Calculated properties

We ran r²SCAN on Sc6PtSn2 (space group P-62m) and found that its principal EFG component V_zz at the Sn site is 13.0 ×10²¹ V/m² and its asymmetry parameter of the electric field gradient at Sn is 0.00. We ran r2SCAN+U on NiPO4 (space group P2_1/c) and found that its theoretical min. direct gap is 1.74 eV. We ran r²SCAN on AgSe2 (space group Pnnm) and found that its ρ × λ (worst axis) is 18.2 ×10⁻¹⁶ Ω m². We ran r2SCAN shifted to the HSE06 gap on RaAg2GeS4 (space group I-42m) and found that its theoretical absorption edge offset above E_g is 1.12 eV, its absorption threshold for vertical transitions at α = 10 μm⁻¹ is 3.42 eV, its α_dir(589 nm) is 0.00 per μm and its maximum theoretical PV efficiency for a 0.5-micrometer-thick absorber (direct absorption only) is 3.8 %. When Ba8IrAu2Zn (space group P2/m) is calculated with r²SCAN, the minimum Ba–Ir interatomic distance is 3.05 angstrom, the minimum Ba–Au interatomic distance is 3.27 angstrom and the minimum Ba–Zn interatomic distance is 3.34 angstrom. When Ti4RhPt3 (space group Pm) is calculated with r²SCAN, the Re(ε) at 633 nm is 8.2 and the imaginary part of the dielectric function at 633 nm is 23. When MoNi12Zn3 (space group P4/mmm) is calculated with r²SCAN, the theoretical band gap is 0.00 eV. We ran r²SCAN on Mg4Rh2Bi5 (space group P2/m) and found that its plasma frequency ω_p is 5.50 eV, its √⟨v_F²⟩ is 8.40 ×10⁵ m/s, its ρ_0 × λ is 14.9 ×10⁻¹⁶ Ω m², its plasma frequency along the direction where it is lowest is 3.31 eV, its maximum plasma frequency is 7.86 eV and its resistivity scaling figure of merit ρλ for the best axis is 8.54 ×10⁻¹⁶ Ω m².